Simulation summary

orthorhombic Ta2NbWAl12 (Pmmm), Zn atom occupying an Al lattice site (Zn_Al) (site 1 of 6), 1 in 24 | PBE (remark: doubtful: it includes the strain energy of another functional's geometry) | substitutional energy: -0.3 eV